Computed values

crystal	symmetry	system	method	remark	result
(11-20)-oriented rhombohedral TlAgO2 surface	#166	thickness t = 3.4 Å	DFT-PBEsol	-	calculated E_g^dir 0.805 eV
orthorhombic indium antimonide	#63	Ga_In (site 1 of 2), x_Ga = 8.33%	DFT-r2SCAN	doubtful: differences from other cells or methods may come from unequal k-meshes, smearings or other settings	lattice constant a 6.074 Å; unit-cell parameter b 6.103 Å; unit cell dimension c 18.43 Å; ⟨d⟩ from the doped site to its 8 NNs 3.265 Å; atomic volume change ΔΩ/Ω_0 -0.909 %
(100)-oriented tetragonal GaZnAu2La surface	#119	thickness t = 6.5 Å	DFT-HSE06	doubtful: it includes the strain energy of another functional's geometry	surface energy σ 1.1 J/m^2
trigonal Cr2TiSr3O9	#156	V_O⁰ (next to 2 Cr), cell size N_atoms = 45	DFT-r2SCAN	-	mean density of states in a window of roughly ±0.4 eV centred on E_F 0.349 states/eV per atom; net spin magnetisation per cell 0.002 μB; largest single-site spin moment (m_max) 2.242 μB